First-principles data

crystal	case	theory	remark	result
the gas-phase protolysis Si(OCH3)4 + HBr → SiBr(OCH3)3 + CH3OH	-	ωB97X-D3(BJ)	-	singlet TS entropy relative to isolated reactants (T = 298 K, p = 1 bar) -166.6 J/(mol K); ZPE correction to the singlet barrier height measured from the isolated reactants 18.8 kJ mol⁻¹
the gas-phase protolysis RuOF4 + HN(CH3)2 → RuO(N(CH3)2)F3 + HF	-	ωB97X-D3(BJ)	-	singlet TS entropy relative to isolated reactants (T = 298 K, p = 1 bar) -178.0 J/(mol K); ZPE correction to the singlet barrier height measured from the isolated reactants -5.3 kJ mol⁻¹
gas-phase oxidative addition Ru(cod)(CO)2 + H2O → RuH(cod)(OH)(CO)2	cod: 1,5-cyclooctadiene	ωB97X-D3(BJ)	-	singlet TS entropy relative to isolated reactants (T = 298 K, p = 1 bar) -162.1 J/(mol K); ZPE correction to the singlet barrier height measured from the isolated reactants 0.0 kJ mol⁻¹
the gas-phase abstraction Ti(CH3)Cl3 + OH → Ti(CH2)Cl3 + H2O	-	ωB97X-D3(BJ)	-	entropy change from separated reactants to the transition state on the doublet potential energy surface at 298 K and 1 bar -116.5 J/(mol K); ΔZPE‡ (doublet, relative to separated reactants) -6.4 kJ mol⁻¹
gas-phase reaction MoCp2 + Si(OH)2(OSiH3)2 → MoH(OSi(OH)(OSiH3)2)Cp2	second reactant: a molecular model of a geminal silanol; surface modeled: silica	ωB97X-D3(BJ)	-	Δ‡S at 298 K and 1 bar (triplet path, vs. separated reactants) -206.8 J/(mol K); zero-point correction to the triplet barrier height measured from the separated reactants -0.8 kJ mol⁻¹
gas-phase abstraction reaction of IrH(CO)4 with NH2 to give Ir(CO)4 and NH3	-	ωB97X-D3(BJ)	-	entropy change from separated reactants to the transition state on the doublet potential energy surface at 298 K and 1 bar -125.8 J/(mol K); ΔZPE‡ (doublet, relative to separated reactants) 4.2 kJ mol⁻¹
gas-phase reaction of the precursor Ir(hfac)(CO)2 with the co-reactant SiH2Cl2, giving IrH(SiHCl2)(hfac)(CO)2 by oxidative addition	hfac: hexafluoroacetylacetonate	ωB97X-D3(BJ)	-	singlet TS entropy relative to isolated reactants (T = 298 K, p = 1 bar) -176.7 J/(mol K); ZPE correction to the singlet barrier height measured from the isolated reactants 0.4 kJ mol⁻¹
NbI5 + SiCl4 → NbClI4 + SiCl3I (gas-phase ligand exchange)	-	ωB97X-D3(BJ)	-	singlet TS entropy relative to isolated reactants (T = 298 K, p = 1 bar) -183.6 J/(mol K); ZPE correction to the singlet barrier height measured from the isolated reactants 1.4 kJ mol⁻¹
Si(OCH3)4 + GeH4 → SiH(OCH3)3 + GeH3OCH3 (gas-phase ligand exchange)	-	ωB97X-D3(BJ)	-	singlet TS entropy relative to isolated reactants (T = 298 K, p = 1 bar) -171.5 J/(mol K); ZPE correction to the singlet barrier height measured from the isolated reactants 10.4 kJ mol⁻¹
the gas-phase protolysis SiH(N(CH3)2)3 + HCOOH → SiH(N(CH3)2)2(OCHO) + HN(CH3)2	-	ωB97X-D3(BJ)	-	singlet TS entropy relative to isolated reactants (T = 298 K, p = 1 bar) -192.4 J/(mol K); ZPE correction to the singlet barrier height measured from the isolated reactants 4.4 kJ mol⁻¹
gas-phase abstraction Ru(acac)2(CO)2 + CH3 → Ru(CH3C(O)CHC(CH2)O)(acac)(CO)2 + CH4	acac: acetylacetonate	ωB97X-D3(BJ)	-	entropy change from separated reactants to the transition state on the doublet potential energy surface at 298 K and 1 bar -141.3 J/(mol K); ΔZPE‡ (doublet, relative to separated reactants) -1.7 kJ mol⁻¹
gas-phase reaction Ru(acac)2(CO) + SiH3NHSiH3 → RuH(N(SiH3)2)(acac)2(CO)	second reactant: a molecular model of an imide bridge; surface modeled: silicon nitride; acac: acetylacetonate	ωB97X-D3(BJ)	-	singlet TS entropy relative to isolated reactants (T = 298 K, p = 1 bar) -209.6 J/(mol K); ZPE correction to the singlet barrier height measured from the isolated reactants -0.4 kJ mol⁻¹
gas-phase ligand exchange GeH4 + Al(N(CH3)2)3 → GeH3N(CH3)2 + AlH(N(CH3)2)2	-	ωB97X-D3(BJ)	-	singlet TS entropy relative to isolated reactants (T = 298 K, p = 1 bar) -154.4 J/(mol K); ZPE correction to the singlet barrier height measured from the isolated reactants 7.1 kJ mol⁻¹
gas-phase proton-transfer reaction Al(CH3)ClF + HF → AlClF2 + CH4	-	ωB97X-D3(BJ)	-	singlet TS entropy relative to isolated reactants (T = 298 K, p = 1 bar) -146.6 J/(mol K); ZPE correction to the singlet barrier height measured from the isolated reactants 1.7 kJ mol⁻¹
gas-phase ligand exchange via proton transfer TaF5 + CH3C(O)OH → Ta(CH3C(O)O)F4 + HF	-	ωB97X-D3(BJ)	-	singlet TS entropy relative to isolated reactants (T = 298 K, p = 1 bar) -179.4 J/(mol K); ZPE correction to the singlet barrier height measured from the isolated reactants 0.3 kJ mol⁻¹
the gas-phase ligand exchange GeH3Cl + BH3 → GeH4 + BH2Cl	-	ωB97X-D3(BJ)	-	singlet TS entropy relative to isolated reactants (T = 298 K, p = 1 bar) -134.7 J/(mol K); ZPE correction to the singlet barrier height measured from the isolated reactants 12.9 kJ mol⁻¹
gas-phase abstraction Cu(P(CH3)3)Cp + NH2 → Cu(P(CH2)(CH3)2)Cp + NH3	-	ωB97X-D3(BJ)	-	entropy change from separated reactants to the transition state on the doublet potential energy surface at 298 K and 1 bar -156.5 J/(mol K); ΔZPE‡ (doublet, relative to separated reactants) 2.8 kJ mol⁻¹
the gas-phase protolysis BBr3 + HN(CH3)2 → BBr2N(CH3)2 + HBr	-	ωB97X-D3(BJ)	-	singlet TS entropy relative to isolated reactants (T = 298 K, p = 1 bar) -169.7 J/(mol K); ZPE correction to the singlet barrier height measured from the isolated reactants -0.3 kJ mol⁻¹
gas-phase ligand exchange RhCl3 + Si(CH3)3(N(CH3)2) → Rh(N(CH3)2)Cl2 + SiCl(CH3)3	-	ωB97X-D3(BJ)	a ground state's spin is unsure	Δ‡S at 298 K and 1 bar (triplet path, vs. separated reactants) -204.7 J/(mol K); zero-point correction to the triplet barrier height measured from the separated reactants 8.2 kJ mol⁻¹
gas-phase ligand exchange Ga(CH3)3 + Si(CH3)3(N(CH3)2) → Ga(N(CH3)2)(CH3)2 + Si(CH3)4	-	ωB97X-D3(BJ)	-	singlet TS entropy relative to isolated reactants (T = 298 K, p = 1 bar) -240.4 J/(mol K); ZPE correction to the singlet barrier height measured from the isolated reactants 16.0 kJ mol⁻¹
gas-phase silylation Mo(CH2CHCH2)Cp(CO)2 + Si2Cl6 → Mo(SiCl3)Cp(CO)2 + SiCl3CH2CHCH2	-	ωB97X-D3(BJ)	-	singlet TS entropy relative to isolated reactants (T = 298 K, p = 1 bar) -198.1 J/(mol K); ZPE correction to the singlet barrier height measured from the isolated reactants -0.5 kJ mol⁻¹
Sn(CH3)Cl3 + Al(CH3)3 → Sn(CH3)2Cl2 + Al(CH3)2Cl (gas-phase ligand exchange)	-	ωB97X-D3(BJ)	-	singlet TS entropy relative to isolated reactants (T = 298 K, p = 1 bar) -197.5 J/(mol K); ZPE correction to the singlet barrier height measured from the isolated reactants 9.6 kJ mol⁻¹
gas-phase protolysis TiCpCl3 + CH3OH → Ti(CH3O)Cl3 + CpH	-	ωB97X-D3(BJ)	-	singlet TS entropy relative to isolated reactants (T = 298 K, p = 1 bar) -176.9 J/(mol K); ZPE correction to the singlet barrier height measured from the isolated reactants -11.6 kJ mol⁻¹
WH(O)2Cl + SiH4 → WH2(O)2 + SiH3Cl (gas-phase ligand exchange)	-	ωB97X-D3(BJ)	-	singlet TS entropy relative to isolated reactants (T = 298 K, p = 1 bar) -142.1 J/(mol K); ZPE correction to the singlet barrier height measured from the isolated reactants 7.9 kJ mol⁻¹
gas-phase silylation Ti(N(CH3)2)2Cl2 + Si2H6 → Ti(N(CH3)2)2(SiH3)Cl + SiH3Cl	-	ωB97X-D3(BJ)	-	singlet TS entropy relative to isolated reactants (T = 298 K, p = 1 bar) -207.2 J/(mol K); ZPE correction to the singlet barrier height measured from the isolated reactants 12.4 kJ mol⁻¹
gas-phase proton-transfer reaction Ga(CH3)3 + PH3 → Ga(CH3)2(PH2) + CH4	-	ωB97X-D3(BJ)	-	singlet TS entropy relative to isolated reactants (T = 298 K, p = 1 bar) -150.3 J/(mol K); ZPE correction to the singlet barrier height measured from the isolated reactants 2.8 kJ mol⁻¹
the gas-phase abstraction Sb(N(CH3)2)3 + H → Sb(CH3NCH2)(N(CH3)2)2 + H2	-	ωB97X-D3(BJ)	-	entropy change from separated reactants to the transition state on the doublet potential energy surface at 298 K and 1 bar -89.7 J/(mol K); ΔZPE‡ (doublet, relative to separated reactants) -5.9 kJ mol⁻¹
the gas-phase protolysis TaH2Cp2F + HF → TaHCp2F2 + H2	-	ωB97X-D3(BJ)	-	singlet TS entropy relative to isolated reactants (T = 298 K, p = 1 bar) -144.5 J/(mol K); ZPE correction to the singlet barrier height measured from the isolated reactants 2.8 kJ mol⁻¹
gas-phase proton-transfer reaction Mo(OH)Cl4 + H2O → Mo(OH)2Cl3 + HCl	-	ωB97X-D3(BJ)	-	entropy change from separated reactants to the transition state on the doublet potential energy surface at 298 K and 1 bar -161.2 J/(mol K); ΔZPE‡ (doublet, relative to separated reactants) -1.9 kJ mol⁻¹
gas-phase proton-transfer reaction GeCl2(OCH3)2 + CH3OH → GeCl(OCH3)3 + HCl	-	ωB97X-D3(BJ)	-	singlet TS entropy relative to isolated reactants (T = 298 K, p = 1 bar) -172.3 J/(mol K); ZPE correction to the singlet barrier height measured from the isolated reactants -0.4 kJ mol⁻¹
RuHF4 + SiH4 → RuH2F3 + SiH3F (gas-phase ligand exchange)	-	ωB97X-D3(BJ)	spin-contaminated	entropy change from separated reactants to the transition state on the doublet potential energy surface at 298 K and 1 bar -133.5 J/(mol K); ΔZPE‡ (doublet, relative to separated reactants) 4.4 kJ mol⁻¹
the gas-phase protolysis RuCl4 + (CH3)3CNH2 → Ru((CH3)3CNH)Cl3 + HCl	-	ωB97X-D3(BJ)	a ground state's spin is unsure	singlet TS entropy relative to isolated reactants (T = 298 K, p = 1 bar) -180.4 J/(mol K); ZPE correction to the singlet barrier height measured from the isolated reactants -5.6 kJ mol⁻¹